First-principles data

MACE-MPA-0 (machine-learned potential) gives Ag4Cu in Cmcm an atomic volume of 17 Å3/atom. r²SCAN predicts that Ge(Sb) in Ti2SbS in #160 (sublattice concentration 1/16) has a substitution energy of 0.0 eV.